DFT results

1. HfZrCSe [R3m], +2.4% biaxial strain in the (0001) plane, other dimensions held: SevenNet-0 (machine-learned potential) energy relative to the unstrained cell 17.42 meV/atom, mean in-plane stress, positive in tension 6.761 GPa